hybrid DFT (HSE06) predicts that Hf2BiNaO6 (#44) (uniaxial [001] strain of +1%) has a computed band-gap energy of 4.3 eV. evGW0@r2SCAN predicts that NaNCO (#63) has a computed band-gap energy of 8.6 eV. DFT-PBEsol predicts that Cd4MgTe5 (#160) (+2.25% axial strain along [1-100] at fixed cross-section) has a computed band-gap energy of 0.8 eV. DFT (LDA) predicts that AlScN2 (#160) has a computed band-gap energy of 2.6 eV.